{"formula": "interstitial oxygen at the (110) twin boundary in NiSi (MnP structure type)", "case": "solute concentration at the boundary of 1 atom/0.68 nm²", "xc": "DFT-r2SCAN", "remark": "not checked against measurements", "segregation energy from its most stable form, which pushes one Ni off its site into an interstice, in bulk NiSi (negative if bound) (most stable site) [eV]": -0.76}
{"formula": "interstitial O at the coincidence interface of Pnma NiSi(010) with two sheets of graphene", "case": "solute density one per 1.13 nm², 4:21 coincidence cell, 12.6° rotation, graphene strained by 2.4% and 1%", "xc": "RPBE+D4", "remark": "not checked against measurements; an idealized interface, with no sites tried inside the graphene", "segregation energy from its most stable form, which pushes one Ni off its site into an interstice, in bulk NiSi (negative if bound) (most stable site) [eV]": -3.72}